Computed values

When F/1H-MoS2 (one F atom, free-standing monolayer, one top-side V_S) (activated complex for permeation) is calculated with RPBE-D3(0) on r2SCAN+rVV10 geometries (remark: bonds of the sheet break open), the magnetic moment from the integrated net spin density is 1 μ_B.
We ran hybrid DFT (HSE06) on In on P's site near the interface of Al2O3 on In-terminated InP(001) (7.8 Å into the InP from interface 2, the lower cation-terminated (001) face of InP against Al2O3, at a site bonded to 4 In) (remark: one site in one model) and found that its net spin moment, q = +3 is 1 μ_B, its closest-neighbor bond length of the In atom, to P, charge state +3 is 2.866 Å, its net atomic charge on the In atom from IAO population analysis, charge state +3 is 0.19 e and its largest atomic Hirshfeld spin population, on In, charge state +3 is 0.26 μ_B.
We ran hybrid DFT (HSE06) on an O vacancy with added 2 H near the interface of orthorhombic Hf0.5Zr0.5O2(100) on amorphous SiO2 (1.9 Å into the amorphous SiO2 from interface 1) (remark: one site in one model) and found that its net spin moment, q = -2 is 0.00 μ_B.
We ran hybrid DFT (HSE06) on a V_O–2H complex near the Al2O3/In0.5Ga0.5As(110) interface (within the amorphous Al2O3 network, 0.3 Å beyond interface 1, where the upper (110) surface of In0.5Ga0.5As joins it) (remark: one site in one model) and found that its net spin moment, q = +1 is 1 μ_B and its largest atomic Hirshfeld spin population, on As, charge state +1 is 0.72 μ_B.